First-principles data

1. Sc3NiGa3Sn2 (space group P-62m): r2SCAN nearest neighbours (Ni–Ga) 2.55 Å, nearest neighbours (Sc–Ni) 2.61 Å, nearest neighbours (Ga–Sn) 2.81 Å